Calculated properties

Crystal, Case, Functional, Remark, Nuclear quadrupole coupling constant C_Q of ¹⁷O [MHz]
low-density a-InGaZnO4 model with ρ = 5.24 g·cm⁻³, "O atom (bonded to 1 In, 1 Ga and 2 Zn; 2.94 Å from the defect) at an O vacancy holding one H (charge -1; as H on metal; the missing O was bonded to 1 Ga and 2 Zn; nearest metals Zn at 1.6 Å, Ga at 1.7 Å, Zn at 2.1 Å, Zn at 2.8 Å and Zn at 3.7 Å)", LAK on r²SCAN geometries, "such values missed their lab check; a learned potential made the glass; it may ionize in a larger cell; metals trap two of the electrons, and in HSE06 such forms are almost never as stable as charge +1; the sign means little, as η is near 1", 3.30